First-principles data

According to r²SCAN, TlAgZn₂O₄ [#166] has a shear modulus of 30 GPa and an elastic modulus of 83 GPa.

According to r²SCAN, WTc4 [I4/m] has a shear modulus of 124 GPa and an elastic modulus of 329 GPa.

According to r²SCAN, Ta₂CoB₂ [#71] has a shear modulus of 203.9 GPa and an elastic modulus of 495 GPa.

At the r2SCAN+rVV10 level, BaTa₂Se₂S₂ [#25] shows a shear modulus of 38 GPa and an elastic modulus of 97 GPa.

At the r²SCAN level, TiNb₃C₄ [#65] shows a shear modulus of 213 GPa and an elastic modulus of 517 GPa.

At the r²SCAN level, BeB₄O₆(OH)₂ [#4] shows a shear modulus of 126 GPa and an elastic modulus of 286 GPa.

At the r²SCAN level, TiB4 [P63/mmc] shows a shear modulus of 175 GPa and an elastic modulus of 417 GPa.

According to r2SCAN+rVV10, GaGeSb [Imma] has a shear modulus of 31 GPa and an elastic modulus of 78 GPa.